Calculated properties

According to PBEsol ΔSCF on r2SCAN+rVV10 geometries, an O atom (in C2H8AlHfO3; bonded to H, Al and Hf) of the adsorbed product of the step Hf-O-H* + AlMe3 → Hf-O-AlMe2* + CH4 (earlier: HfCl4 binds at O-H and loses Cl as HCl, then H2O replaces the grafted group's Cl with OH, releasing HCl (three times)) on α-cristobalite SiO2(101) with 4.9 single silanols per nm² (coverage 0.61 per nm²) (remark: not checked against measurements; the product may have lower forms) has an O 1s BE shift from O with 2 bonded H neighbors in H2O vapor of -1.11 eV.